DFT results

compound	symmetry	method	net magnetization [μB per atom]
hexagonal Ba$_{6}$SnN$_{2}$Te	P$\bar{6}$m2	r2SCAN+rVV10	0.00
Rb2CaHfO4	P2/c	r²SCAN	0.00
cubic Sc$_{2}$PdIn	Fm$\bar{3}$m	r²SCAN	0.00
Bi2WO6	I-42m	r2SCAN+rVV10	0.00
NiAs-type PtSb	P63/mmc	r²SCAN	0.00
monoclinic K$_{3}$Cu$_{3}$Ta$_{2}$S$_{8}$	C2/c	r2SCAN+rVV10	0.00
tetragonal Ta$_{2}$Be$_{2}$Ge	P4/mbm	r²SCAN	0.00
Cu2SO4	P-421c	r2SCAN+D4	0.00
rhombohedral Rb$_{2}$Na$_{2}$BaSb$_{2}$	R$\bar{3}$m	r2SCAN+rVV10	0.00
Zr2TaCN2	R3m	r²SCAN	0.00
cubic Mg3AsBr3	-	r2SCAN+rVV10	0.00
AlSbI6	C2/m	r2SCAN+D4	0.00
CdIn2Cl6	P312	r2SCAN+rVV10	0.00
rhombohedral Rh$_{2}$CdIn	R$\bar{3}$m	r²SCAN	0.00
GeS	C2/m	r2SCAN+rVV10	0.00
monoclinic UV$_{2}$O$_{8}$	C2/m	r²SCAN	0.00
tetragonal Ta$_{9}$Cd$_{2}$C$_{9}$	I4/mmm	r²SCAN	0.00
rhombohedral K$_{3}$AsS$_{4}$	R3c	r²SCAN	0.00
orthorhombic Na$_{2}$SiAs$_{2}$	Ibam	r2SCAN+rVV10	0.00
tetragonal CaCd$_{2}$Ge$_{2}$	I4/mmm	r2SCAN+rVV10	0.00
hexagonal GaRhO$_{3}$	P6$_{3}$/mmc	r²SCAN	0.00
monoclinic Cd(IO$_{3}$)$_{2}$	P2$_{1}$/c	r2SCAN+D4	0.00
orthorhombic CaTe$_{2}$O$_{5}$	Pbcn	r2SCAN+rVV10	0.00
trigonal NaLi$_{2}$S	P$\bar{3}$m1	r²SCAN	0.00
rhombohedral NaNbMoO$_{6}$	R3	r2SCANh	0.00
tetragonal Ag$_{2}$MgGeS$_{4}$	I$\bar{4}$	r²SCAN	0.00
CuAuAl2Te4	I-42m	r²SCAN	0.00
Th2PoTe	Fm-3m	r²SCAN	0.00
trigonal Rb$_{2}$PtC$_{2}$	P$\bar{3}$m1	r2SCAN+rVV10	0.00
rhombohedral CaLuSe$_{2}$	R$\bar{3}$m	r²SCAN	0.00
rhombohedral Li$_{2}$Pt$_{3}$	R$\bar{3}$m	r²SCAN	0.00
RbK7ZnSn	R3m	r²SCAN	0.00